gold antimonide (Au₅Sb) (space group P4/mmm) by HSE06 => theoretical E_gap 0.0 eV
lithium uranium oxide (Li₂UO₄) (space group Pnma) by r²SCAN => effective electron mass in the c direction 22 m_0
LaRhCuAl2 (space group P4/nmm) by r²SCAN => average La Bader charge 1.50 e, average Rh Bader charge -1.93 e, average Cu Bader charge -2.00 e, average Al Bader charge 1.21 e
Tl2GaPaCl8 (space group P2/m) by r2SCAN+rVV10 => effective hole mass parallel to b 1.6 m_0, hole effective mass at 9° from [101] 2.2 m_0, hole effective mass at 21° from [101̄] 17 m_0
C₁₁H₁₈O₄ (space group P1̄) by r2SCAN+rVV10 => electron band mass 8.60 m_0
cobalt aluminum silicide (Co₃Al₂Si) (space group P4/mmm) by r²SCAN => V_zz at the Al nucleus 0.35 ×10²¹ V/m², EFG asymmetry parameter η at the Al site 0.00, Al NQCC (absolute value) 1.22 MHz, highest Al NQR frequency 0.367 MHz, V_zz at the Si nucleus -0.83 ×10²¹ V/m², EFG asymmetry parameter η at the Si site 0.00
hafnium copper silicide (Hf₄CuSi) (space group P4/mcc) by r²SCAN => interband ε_2 averaged over 800–2500 nm 41
MgMoRu2 (space group P4/mmm) by r²SCAN => average volume per atom 15 A^3/atom